{"compound": "TaAs", "space_group": "P-6m2", "method": "r2SCAN", "D_calc [g/cc]": 12.24, "formation energy with respect to competing phases [meV atom⁻¹]": -53, "cohesive energy of the solid [eV/atom]": 6.05, "Fermi-level density of states [per eV per atom]": 0.14}
{"compound": "TaNb2C2HS", "space_group": "P-3m1", "method": "r2SCAN", "D_calc [g/cc]": 8.20, "formation energy with respect to competing phases [meV atom⁻¹]": 56, "cohesive energy of the solid [eV/atom]": 6.63, "Fermi-level density of states [per eV per atom]": 0.41}